Calculated properties

We ran HSE06 on N on the O site (NO) in o-hafnium oxide (space group Pca21, No. 29) (4-fold Hf-coordinated O site, mean distance 2.18 Å, total magnetic moment 0 μB for q = +5 and 1 μB for q = +4, metastable configuration for q = +5) (remark: it has rearranged away from the named sites; one charge is never the lowest (negative U); an unsure charge correction; a lower structure may be missing; such values missed their lab check) and found that its structural relaxation energy of the q = +5 state from the atomic positions of the q = +4 state is 1.18 eV, its dimensionless Huang–Rhys coupling constant S for the defect relaxing in charge state +5 from its charge +4 geometry is 36, its effective phonon energy at charge +5, +5/+4 configuration coordinate is 28 meV, its structural relaxation energy of the q = +4 state from the atomic positions of the q = +5 state is 1.44 eV, its dimensionless Huang–Rhys coupling constant S for the defect relaxing in charge state +4 from its charge +5 geometry is 41 and its effective phonon energy at charge +4, +5/+4 configuration coordinate is 31 meV.
We ran HSE06 on Sc on the Si site adjacent to a C-site vacancy (ScSi–VC) in 4H-silicon carbide (hk configuration, C(h) and Si(k) sites, total magnetic moment 0 μ_B for q = +1 and 1 μ_B for q = 0) (remark: such values missed their lab check) and found that its structural relaxation energy of the q = +1 state from the atomic positions of the q = 0 state is 0.50 eV, its dimensionless Huang–Rhys coupling constant S for the defect relaxing in charge state +1 from its charge 0 geometry is 11, its effective phonon energy at charge +1, +1/0 configuration coordinate is 42 meV, its structural relaxation energy of the q = 0 state from the atomic positions of the q = +1 state is 0.47 eV, its dimensionless Huang–Rhys coupling constant S for the defect relaxing in charge state 0 from its charge +1 geometry is 9.9 and its effective phonon energy at charge 0, +1/0 configuration coordinate is 41 meV.